Calculated properties

transition-state theory with Eckart tunneling on r²SCAN-D4//ωB97X-D3(BJ) gives the gas-phase insertion pathway from SiH2I2 + SiF2 to SiHF2SiHI2 (remark: the same calculation in ωB97M-V missed its lab check on rates; may be far slower at low pressure) a log10 k at 100 °C (high-pressure limit, k in cm³ molecule⁻¹ s⁻¹) of -24.9, a log10 k at 200 °C (high-pressure limit, k in cm³ molecule⁻¹ s⁻¹) of -22.7, a log10 k at 300 °C (high-pressure limit, k in cm³ molecule⁻¹ s⁻¹) of -21.3 and a log10 k at 400 °C (high-pressure limit, k in cm³ molecule⁻¹ s⁻¹) of -20.2.

PBE0-D3(BJ)//ωB97X-D3(BJ) gives the gas-phase dissociative electron attachment e⁻ + MnCp(CO)(N2) → Mn(CO)(N2)⁻ + Cp (remark: not checked against measurements; a ground state's spin is unsure) a thermochemical onset at 0 K of 2.74 eV.

r²SCAN+rVV10 predicts that the reaction AlCl3 → AlCl2* + Cl* (dissociative adsorption) on clean anatase (101) face of TiO2 (A_cell = 1.16 nm²) (remark: charges from the smooth valence density) has a total Bader charge of the atoms that came from the gas, with the products adsorbed of 0.38 e.

PBE0-D3(BJ)//ωB97X-D3(BJ) gives the RC for gas-phase oxidative addition of H2S at Rh(Me-amd)(CO) (→ RhH(Me-amd)(SH)(CO)) (singlet; Me-amd: N,N'-dimethylacetamidinate) (remark: not checked against measurements) a H − H(separated reactants) at 298 K of -130.1 kJ mol⁻¹.

HISS gives N on O's site near the interface of amorphous Al2O3 on amorphous InGaZn4O7 (0.3 Å into the amorphous Al2O3 from interface 1, at a site bonded to 1 Al + 1 Ga + 2 Zn, Fermi level at the VBM of amorphous InGaZn4O7, against N2 molecules and O2 molecules) (remark: one site in one model; includes a wider rearrangement of the stack; not converged with the cell's size; not checked against measurements) a defect formation energy in charge state +4 of -1.62 eV, a defect formation energy in charge state +3 of 0.35 eV and a defect formation energy in charge state +2 of 1.49 eV.

r²SCAN+rVV10//rev-vdW-DF2 gives Ir(CH3NC(CH3)NCH2)(CO)2 adsorbed on Ir(111) precovered with 6.2 CN per nm² (slab cell with a surface area of 1.61 nm²) (remark: the same calculation in rev-vdW-DF2 missed its lab check on clean surfaces; the layer rearranges into a higher form than its reference, and a lower one may exist; the search may have missed a lower arrangement of the layer; it binds differently on the clean surface) a shift in adsorption energy vs. the clean surface (positive if weaker) of 1.13 eV.

RPBE on rescaled r²SCAN geometries predicts that a free-standing 0.7 nm thick (100) film of Ru2Si (Pnma) (16 atomic layers, both faces Ru-terminated and cut 0.18 Å above the next Si layer) (remark: this method missed its lab check on elements' work functions) has an electron work function of 4.40 eV.

LAK with a full core hole on r²SCAN geometries predicts that an O atom (of a hydroxyl; neighbours Ga at 1.97 Å (which has 5 O), In at 2.15 Å (6 O), Zn at 2.21 Å (5 O); H at 0.997 Å; 1.0 Å from the defect) at interstitial H (charge +1; as a hydroxyl; nearest metals Zn at 2.5 Å, Ga at 2.6 Å, In at 2.6 Å, Ga at 2.8 Å and Ga at 2.8 Å) in a-InGaZnO (In:Ga:Zn = 1:4:1) (1 eV smearing, energy calibration from the experimental ZnO peak position) (remark: such values missed their lab check; a learned potential made the glass; includes a lasting rearrangement of the glass) has an onset energy of the oxygen K-edge NEXAFS spectrum at the 0.25 Mb level of 533.75 eV, an O K-edge absorption centroid position in the 528–548 eV window of 539.69 eV, a position of the 1st of 2 absorption peaks at the O K edge of 538.9 eV and a hν at the 2nd of 2 O K-edge absorption maxima of 546.1 eV.

r²SCAN+rVV10 gives the reaction PH3(g) → PH2* + H* (dissociative adsorption; PH2 goes to the Ga atom and H to the N atom) at two top atoms that face each other across a trough (bare Ga and bare N) on bare GaN(10-10) surface (in-plane supercell area 1.32 nm²) a zero-point energy correction to the activation energy from the adsorbed state of -0.09 eV, a ZPE correction to the apparent activation barrier, measured from the separated reactants of 0.01 eV, a zero-point correction to E_ads before reaction of 0.09 eV and a zero-point energy correction to the reaction energy from the separated reactants to the product of 0.13 eV.

r²SCAN predicts that Cl on C's site next to Mg on Si's site in 4H-SiC (P63mc) (4H polytype, charge 0, C1 symmetry, local vibrational mode: the only one, mostly of atoms other than the defect's Mg) (remark: may lie within the host's longitudinal optical band) has a harmonic wavenumber of 970 cm-1.

DD-PBE0 on HSE06 geometries predicts that Mg replacing B in BN (F-43m) (charge state +1, S = 1, approximately C_3v symmetry) (remark: such values missed their lab check; probably depends on the cell's size; not corrected for spin contamination) has an electron spin dipole-dipole part of the fine-structure parameter D of 1573 MHz and an absolute value of the rhombic ZFS parameter E (spin-spin part) of 0.00 MHz.

HISS + one-dimensional multiphonon theory with HSE06 coupling gives Hg replacing In in cubic In2O3 (at the In site with 6 O neighbors (average distance 2.19 Å), spin moment 0 μB in the +1 charge state and 1 μB in the 0 charge state) (remark: a lower electronic state was found; other routes probably dominate; depends on where the coupling is taken; such values missed their lab check badly, and real capture can be far faster) an electron capture cross-section σn at room temperature via direct multiphonon emission, defect charge q = +1 before capture of 9.5e-23 cm².

G0W0@ωB97X-D3(BJ)//ωB97X-D3(BJ) predicts that gaseous chd (name: 1,3-cyclohexadiene) has a binding energy of the occupied level numbered 7 from the HOMO, degenerate sets counted once of 14.4 eV, a binding energy of the occupied level numbered 8 from the HOMO, degenerate sets counted once of 14.4 eV, a binding energy of the occupied level numbered 9 from the HOMO, degenerate sets counted once of 15.3 eV, a binding energy of the occupied level numbered 10 from the HOMO, degenerate sets counted once of 16.6 eV, a binding energy of the occupied level numbered 11 from the HOMO, degenerate sets counted once of 17.1 eV and a binding energy of the occupied level numbered 12 from the HOMO, degenerate sets counted once of 19.3 eV.

r²SCAN gives near-interface N vacancy in Al2SiO5/GaN(0001) (1.5 Å into the GaN from interface 1, the Ga face, (0001), of GaN against Al2SiO5, at a site bonded to 4 Ga, Fermi level at the VBM of GaN, against N2 molecules) (remark: one site in one model; not checked against measurements) a defect formation energy in charge state 0 of 4.04 eV, a defect formation energy in charge state -1 of 6.23 eV and a defect formation energy in charge state -3 of 13.68 eV.

LAK ΔSCF on r²SCAN geometries gives a Ga atom (neighbours O at 1.85, 1.86, 2.06 and 2.11 Å; H at 1.62 Å; nearest metal In at 3.07 Å; 1.62 Å from the defect) at an O vacancy holding two H (charge 0; as two H on metals; the missing O was bonded to 3 In and 1 Ga; nearest metals Ga at 1.8 Å, In at 2.3 Å, In at 2.4 Å, In at 2.5 Å and In at 3.6 Å) in a-InGaZnO (In:Ga:Zn = 10:1:1) (remark: not checked against measurements; a learned potential made the glass; includes a lasting rearrangement of the glass) a Ga 2p BE shift vs. mean Ga BE of the defect-free film of 0.03 eV.

PBEsol on HSE06 geometries gives Hf on In's site with added H (charge +2; 3.6 Å into the bixbyite In2O3 from the interface; nearest its centre are H at 1.5 Å, Hf at 1.5 Å and O at 1.8 Å) in a stack of a-Al2O3/bixbyite In2O3(001) (remark: atoms' shifts narrowly missed their lab check; one small model of the interface) an O 1s ΔBE due to the defect (initial state, single atom, r = 1.8 Å from the defect centre) of 0.72 eV, an O 1s ΔBE due to the defect (initial state, single atom, r = 1.9 Å from the defect centre) of 0.71 eV, an O 1s ΔBE due to the defect (initial state, single atom, r = 2.0 Å from the defect centre) of 0.74 eV, an O 1s ΔBE due to the defect (initial state, single atom, r = 2.1 Å from the defect centre) of 1.53 eV, an O 1s ΔBE due to the defect (initial state, single atom, r = 2.2 Å from the defect centre) of 0.68 eV and an O 1s ΔBE due to the defect (initial state, single atom, r = 2.6 Å from the defect centre) of 0.73 eV.

r²SCAN+rVV10 predicts that oxygen-deficient, strontium-doped HfO2 in the polar Pca21 structure (compensating vacancies on 3.12% of O sites, dopants on 6.25% of cation sites and filling adjacent cation layers one by one along the c axis) (uniform P → −P switching, O through the cation planes via Pbcm, unstressed Hf30Sr2O62 cell) (remark: not checked against measurements) has a ΔEsw (switching barrier) of 156.7 meV per formula unit, a relative energy of the reversed state (initial state = 0, dopants not redistributed) of -0.1 meV per formula unit and a ferroelectric polarization Ps along c, half of the total reversal 2P_s of 59.8 μC cm⁻².

HSE06 ΔSCF on r²SCAN+rVV10 geometries predicts that an N atom (in C4H13N2OV; bonded to 2 C and V; one of 2 alike) of the adsorbed product of the step O-V(NMe2)3* + H2O → O-V(NMe2)2(OH)* + HNMe2 (earlier: V(NMe2)4 binds at O-H and loses NMe2 as HNMe2) on (101) surface of α-cristobalite SiO2 with a single-silanol density of 4.9 nm⁻² (surface concentration Γ = 0.61 nm⁻²) (remark: its lab check passed, but had no case like this; the product may have lower forms) has a N 1s binding energy (referenced to the vacuum level of the adsorbate-free surface, calibrated to one measured line) of 404.12 eV.

harmonic transition-state theory on optB88-vdW//rev-vdW-DF2 gives the reaction SiHCl3* → SiHCl2* + Cl* on Si-terminated tetragonal WSi2(112) precovered with 4.8 CH3 per nm² (1.24 nm² cell) (remark: the same calculation in rev-vdW-DF2 missed its lab check on clean surfaces' barriers; the surface itself rearranges; the layer rearranges into a higher form than its reference, and a lower one may exist; the barrier may be too high, as the path starts above the reactants' lowest state) a log10(k_rev/s⁻¹) at 300 °C, per site at unit coverages of 0.8.

r²SCAN+rVV10 on r²SCAN geometries gives an interstitial Pb impurity in hydrogenated silicon nitride dielectric (amorphous SiN:H, [H] = 20 at.%) (mean over the most stable site of each cell) (remark: not checked against measurements; the glass is a bond-switching model; the guest binds to a flaw of the glass in some cells; inside a band) a charge-state transition level (4+/2+) referenced to the VBM of -0.35 eV.

binary-encounter-Bethe (BEB) theory on G0W0 levels//ωB97X-D3(BJ) predicts that gaseous MoCl5(NHtBu) (name: (tert-butylamido)pentachloromolybdenum) (remark: not checked against measurements) has a total ionization cross section at an incident electron energy of 12 eV of 1.14 Å², a total ionization cross section at an incident electron energy of 15 eV of 5.49 Å², a total ionization cross section at an incident electron energy of 20 eV of 14.2 Å², a total ionization cross section at an incident electron energy of 30 eV of 25.9 Å², a total ionization cross section at an incident electron energy of 50 eV of 35.0 Å² and a total ionization cross section at an incident electron energy of 70 eV of 36.6 Å².

r²SCAN ΔSCF predicts that a defect pair of Hf replacing Zr and the O vacancy in monoclinic ZrO2 (P21/c) (charge 0, on the O site with 4 Zr at 2.15 to 2.27 Å, atom: Hf with 6 O at 2.02 to 2.24 Å, part of the defect) (remark: such values missed their lab check, which had only other elements; the frozen core may make Hf's shifts 10 to 20% too large) has a ΔEB(Hf 4f) relative to Hf_Zr (q = 0) of -0.38 eV, an initial-state contribution to the Hf 4f core-level shift relative to substitutional Hf on the Zr site in charge state 0 of -0.11 eV and a final-state screening term in ΔEB(Hf 4f) relative to Hf_Zr(q = 0) of -0.27 eV.

HSE06 on r²SCAN geometries predicts that an O atom (bonded to 1 Ga and 2 Zn; 2.94 Å from the defect) at an O vacancy holding one H (charge +1; as H on metal; the missing O was bonded to 1 Ga and 2 Zn; nearest metals Ga at 1.7 Å, Zn at 2.0 Å, Zn at 2.2 Å, Zn at 2.9 Å and Zn at 3.8 Å) in Ga-Zn-O in the amorphous phase (Ga:Zn at. ratio 1:1) (remark: such values missed their lab check; a learned potential made the glass) has an oxygen-17 quadrupolar coupling C_Q of 5.13 MHz.

LAK on r²SCAN geometries gives an H atom (neighbours Zn at 1.60 Å (which has 3 O), Ga at 1.77 Å (4 O); nearest O at 2.37 and 2.58 Å) at interstitial H (charge -1; as H on metal; nearest metals Zn at 1.6 Å, Ga at 1.8 Å, In at 2.8 Å, In at 3.1 Å and In at 3.3 Å) in a-InGaZnO (In:Ga:Zn = 2:1:2) (remark: such values missed their lab check, which had only other elements; a learned potential made the glass; usually not the lowest form at this charge) a ²H quadrupole coupling constant C_Q of 0.066 MHz and an EFG tensor asymmetry of 0.41.

HSE06 predicts that interstitial H in amorphous In-Sn-Zn oxide (In:Sn:Zn = 4:1:1) (mean over sites) (remark: a learned potential made the glass; not checked against measurements; some of its traps are shallow in r2SCAN, and may ionise in a larger cell) has a formation energy difference ΔEf (OH adjacent to two trapped electrons − hydride, q = -1) of -0.55 eV.

PBEsol ΔSCF on r²SCAN+rVV10 geometries predicts that a C atom (in C4H13HfN2O; bonded to 3 H and N; one of 4 alike) of the adsorbed product of the step O-Hf(NMe2)3* + H2O → O-Hf(NMe2)2(OH)* + HNMe2 (earlier: Hf(NMe2)4 binds at O-H and loses NMe2 as HNMe2) on hydroxylated m-HfO2(-111) slab with 2.3 singly coordinated and 2.3 bridge-bonded OH groups per nm² of surface (surface concentration Γ = 0.76 nm⁻²) (remark: not checked against measurements; the product may have lower forms) has a core-level C 1s binding-energy shift relative to C bonded to 3 H and N in gaseous Hf(NMe2)4, a mean over 8 such atoms of -0.67 eV.

r²SCAN predicts that an O atom (bonded to 3 In; 2.97 Å from the defect) at an O vacancy (charge +2; the missing O was bonded to 2 In, 1 Ga and 1 Zn; nearest metals In at 2.1 Å, Ga at 2.4 Å, In at 2.7 Å, Zn at 2.7 Å and In at 3.5 Å) in a-InGaZnO (In:Ga:Zn = 2:1:1) (remark: not checked against measurements; a learned potential made the glass; without the cell's charged background, about 0.2 eV higher per unit of positive charge; with the core hole its sign may differ) has an O 1s binding energy shift in the initial-state approximation, relative to the O mean in the pristine film of -0.47 eV and a change in the atom's initial-state O 1s binding energy on introducing the defect of -0.05 eV.

r²SCAN+rVV10 predicts that the reaction Cl* + H* → HCl(g) (recombinative desorption) at neighbouring atoms of two dimers in one row (Ge-Cl and Ge-H) on otherwise H-covered Ge(001)-2×1, strained by −1.5% in its plane (2.48 nm² cell) has a zero-point vibrational energy (ZPVE) correction to the reaction energy for forming the separated products of -0.06 eV.

PBEsol ΔSCF on r²SCAN+rVV10 geometries predicts that a C atom (in C6H18N3Zr; bonded to 3 H and N; one of 6 alike) of the adsorbed product of the step Zr(NMe2)4 → Zr(NMe2)3* + NMe2* on bare TiN(100) (coverage 0.86 per nm²) (remark: not checked against measurements; the program warned about the relaxation's electronic state; the product may have lower forms; the hole is probably overscreened in this small cell) has a core-level C 1s binding-energy shift (relative to C bonded to 3 H and N in gaseous Zr(NMe2)4, a mean over 8 such atoms, after adding the adsorbate-free surface's work function) of -1.56 eV.

LAK on r²SCAN geometries predicts that anatase TiO2 (I41/amd) with Ce/(Ce+Ti) = 3.12% (9.1×10²⁰ cm⁻³) (periodic dopants in charge state q = 0, undoped lattice parameters from r2SCAN, w/o SOC) (remark: not checked against measurements) has an Ev(doped) − Ev(undoped) for the lowest sublevel of the split edge of -0.194 eV, a VBM spectral weight (lowest split component) of 9 %, a shift of the second-lowest VBM sublevel (doped − undoped) of 0.008 eV and a spectral weight of the second-lowest VBM-derived level of 82 %.

LAK on r²SCAN geometries predicts that an O atom (bonded to 1 In, 1 Ga and 1 Zn; 3.59 Å from the defect) at an O vacancy (charge 0; the missing O was bonded to 1 Ga and 2 Zn; nearest metals Zn at 1.6 Å, Ga at 1.6 Å, Zn at 2.1 Å, Zn at 3.3 Å and Ga at 3.3 Å) in a-InGaZnO (In:Ga:Zn = 1:1:2) (remark: such values missed their lab check; a learned potential made the glass; includes a lasting rearrangement of the glass) has an oxygen-17 quadrupolar coupling C_Q of 5.51 MHz.

r²SCAN gives interstitial F in amorphous In-Ga-Zn oxide (In:Ga:Zn = 2:2:1) (remark: a learned potential made the glass; not checked against measurements; a lower hop is often missed; one hop doesn't show how mobile it is) a site-to-site standard deviation of the lowest single-hop migration barrier of F in charge state -1 of 0.46 eV.